Simulation summary

At the DFT (r2SCAN) level, a pair made of an oxygen dopant on an arsenic site and hydrogen in an interstitial position in zinc-blende AlAs (F-43m, #216) (charge 0) (remark: such values missed their lab check, which had only other elements; one k-point can split like atoms by about 0.3 eV) shows a ΔE_B(Al 2p) w.r.t. perfect bulk (initial-state approx., 1 atom, 1.5 Å from defect center) of 0.84 eV, an initial-state Al 2p core-level binding-energy shift relative to the perfect crystal (single atom 2.5 Å from the defect center, lower value of the 2 inequivalent sites at that distance) of 0.03 eV, an initial-state ΔE_B(Al 2p) w.r.t. perfect crystal (avg. of 2 atoms at r = 2.5 Å from defect center, higher-valued of 2 site types at this r) of 0.59 eV, an initial-state contribution to the Al 2p XPS binding-energy shift from the pristine crystal, averaged over 2 atoms 4.3 Å from the defect centre of -0.08 eV and an initial-state contribution to the Al 2p XPS binding-energy shift from the pristine crystal, averaged over 2 atoms 4.8 Å from the defect centre of -0.10 eV.
At the DFT (r2SCAN) level, a pair made of a hafnium dopant on an aluminum site and a nitrogen monovacancy in wurtzite AlN (P6_3mc, #186) (charge -2) (remark: such values missed their lab check, which had only other elements) shows a ΔE_B(Al 2p) w.r.t. perfect bulk (initial-state approx., 1 atom, 2.1 Å from defect center) of -1.46 eV, an initial-state contribution to the Al 2p XPS binding-energy shift from the pristine crystal, averaged over 2 atoms 2.2 Å from the defect centre of -1.51 eV, a ΔE_B(Al 2p) w.r.t. perfect bulk (initial-state approx., 1 atom, 2.8 Å from defect center) of -1.08 eV, an initial-state Al 2p core-level binding-energy shift relative to the perfect crystal (single atom 3.3 Å from the defect center, lower value of the 2 inequivalent sites at that distance) of -0.91 eV and an initial-state ΔE_B(Al 2p) w.r.t. perfect crystal (avg. of 2 atoms at r = 3.3 Å from defect center, higher-valued of 2 site types at this r) of -0.82 eV.
According to DFT (r2SCAN), a pair made of a carbon dopant on an aluminum site and a calcium dopant on an aluminum site in alpha-Al2O3 (R-3c, #167) (charge 0) (remark: such values missed their lab check, which had only other elements) has a ΔE_B(Al 2p) w.r.t. perfect bulk (initial-state approx., 1 atom, 3.7 Å from defect center) of 0.41 eV and a ΔE_B(Al 2p) w.r.t. perfect bulk (initial-state approx., 1 atom, 3.8 Å from defect center) of -0.69 eV.